1. Ga2S2Te in C2/m: rev-vdW-DF2 a 6.354 Å, unit-cell parameter b 3.674 Å, c-axis length 9.521 Å, ρ 5.080 g/cm^3, ⟨dNN⟩ 2.505 Å, average nearest-neighbor distance around Te (CN = 6) 2.973 Å
2. Ti4CSb2P in P-3m1, Ge atom occupying a Sb lattice site (Ge_{Sb}), on 1 of 8 sublattice sites: r2SCAN meta-GGA a 3.383 Å, c-axis length 13.08 Å, average distance from the dopant site to its 6 nearest neighbors 2.785 Å, ΔV/V (per-atom volumes) -1.336 %
3. Ag2TcI6 in R-3: r2SCAN+rVV10 a 7.255 Å, c-axis length 18.73 Å
4. 1T-HfS2 in P-3m1: r2SCAN+D3(BJ) a 3.620 Å, c-axis length 5.864 Å, ρ 6.054 g/cm^3, ⟨dNN⟩ 2.534 Å, average layer-to-layer distance 5.864 Å [expt.: a = 3.635, c = 5.856 Å, density = 6.03 g/cm³]